{"compound": "Al", "space_group": "Fm-3m", "system": "F-F pair (F off-centre on a vacant Al site), 108-site supercell", "method": "PBEsol on rescaled r2SCAN geometries", "remark": "not checked against measurements; takes r2SCAN's k-mesh correction, which is too large for this functional; may include binding to the vacancy beside F; the two sharing one site, which wasn't tried, may be lower; the interaction reaches far, so further shells and periodic images may matter; only an order of magnitude, with no vibrational entropy", "log10 of the equilibrium pairing constant (the pairs' concentration over the product of the lone atoms', all per host atom, in dilute solution at 100 °C)": 11.8, "log10 of the equilibrium pairing constant (the pairs' concentration over the product of the lone atoms', all per host atom, in dilute solution at 400 °C)": 6.1}
{"compound": "Cu", "space_group": "Fm-3m", "system": "O-S pair (interstitial O and S on Cu's site), 108-site supercell", "method": "DFT (r2SCAN)", "remark": "not checked against measurements; only an order of magnitude, with no vibrational entropy", "log10 of the equilibrium pairing constant (the pairs' concentration over the product of the lone atoms', all per host atom, in dilute solution at 100 °C)": 4.4, "log10 of the equilibrium pairing constant (the pairs' concentration over the product of the lone atoms', all per host atom, in dilute solution at 400 °C)": 3.0}